DFT results

According to r²SCAN, BaInRhZn2 (space group P4/mmm) has a ρλ product along the least favorable axis of 35.1 ×10⁻¹⁶ Ω m².
At the r²SCAN level, AgNiY3 (space group C2/m) shows a ρλ product along the least favorable axis of 34.6 ×10⁻¹⁶ Ω m² and a degree of spin polarization of the current of -11 %.
At the r2SCAN+rVV10 level, NaAg2Cl4 (space group Imma) shows a ρλ product along the least favorable axis of 64.6 ×10⁻¹⁶ Ω m².
According to r²SCAN, HfPt5P (space group P4/mmm) has a ρλ product along the least favorable axis of 31.4 ×10⁻¹⁶ Ω m².
According to r²SCAN, AlHfIrRh (space group I-4m2) has a ρλ product along the least favorable axis of 229 ×10⁻¹⁶ Ω m².
At the r²SCAN level, TmNiC2 (space group Amm2) shows a ρλ product along the least favorable axis of 65.3 ×10⁻¹⁶ Ω m².
At the r²SCAN level, AgLa4 (space group I4/m) shows a ρλ product along the least favorable axis of 20.8 ×10⁻¹⁶ Ω m².
According to r²SCAN, Ba3Ca2Sr7 (space group P2/m) has a ρλ product along the least favorable axis of 111 ×10⁻¹⁶ Ω m² and a degree of spin polarization of the current of -35 %.